Simulation summary

crystal, space group, case, theory, volume per atom [Å³/atom]
Au4HfMg2ScSr2, C222, -, DFT (PBEsol), 23.7
BaGe2LaSn2, P-3m1, -, PET-OMat-S (machine-learned potential), 30.4
Rb2KBr3, P-3m1, -, HSE06 hybrid DFT, 40.6
InGa3P4, Pm, at 1.5 GPa, r2SCAN meta-GGA, 21.2
CdSeSnTe, P4mm, -, HSE06 hybrid DFT, 28.3
Pd5Ag3, Cmmm, +1.6% uniaxial strain along [010], r2SCAN meta-GGA, 15.8
InNiTiZn, F-43m, -, DFT (PBEsol), 14.8
Cd2SeTe, P-4m2, -2.25% uniaxial strain along [001], DFT-LDA, 29.6